Calculated properties

NiZn2Al6 in P-62m, (10-10) surface, 11.9 Å film by r2SCAN+rVV10 → surface energy 1.13 J/m2